Calculated properties

wurtzite mercury(II) telluride, -1.5% isotropic strain within the (11-20) plane by LDA => lattice strain perpendicular to the (11-20) planes 1.703 %
CuAl3 (R-3m), +1.5% biaxial strain in the (11-20) plane by PBE (remark: doubtful) => lattice strain perpendicular to the (11-20) planes -1.271 %
MnSe (P63/mmc), +3.6% biaxial strain in the (11-20) plane by PBEsol (remark: not the ground state) => lattice strain perpendicular to the (11-20) planes -2.473 %
InGaNAs (P3m1), -0.5% biaxial strain in the (11-20) plane by r2SCAN => lattice strain perpendicular to the (11-20) planes 0.375 %
dysprosium lanthanum ruthenium carbide DyLaRu6C4 (P6/mmm, #191), +2.4% isotropic strain within the (11-20) plane by PBE => lattice strain perpendicular to the (11-20) planes -1.538 %
ordered In0.375Ga0.625Te0.375Se0.625 (P3m1, #156), -0.8% isotropic strain within the (11-20) plane by PBE+D3(BJ) => lattice strain perpendicular to the (11-20) planes 0.430 %
AgCu (P3m1), -0.75% biaxial strain in the (11-20) plane by r2SCAN => lattice strain perpendicular to the (11-20) planes 0.861 %
ordered In0.75Ga0.25Se (P3m1, #156), +0.5% isotropic strain within the (11-20) plane by PBE+D3(BJ) => lattice strain perpendicular to the (11-20) planes -0.229 %
rhenium nitride Re3N (P-6m2, #187), +3% isotropic strain within the (11-20) plane by PBEsol => lattice strain perpendicular to the (11-20) planes -2.019 %
Mn3Ir intermetallic (P6_3/mmc, #194), +1.6% isotropic strain within the (11-20) plane by PBEsol => lattice strain perpendicular to the (11-20) planes -1.141 %
α-quartz germanium(IV) oxide (P3_221, #154), +1.5% isotropic strain within the (11-20) plane by PBE => lattice strain perpendicular to the (11-20) planes -1.119 %
HfZr3C3N (R3m, #160), -0.8% isotropic strain within the (11-20) plane by PBEsol => lattice strain perpendicular to the (11-20) planes 0.417 %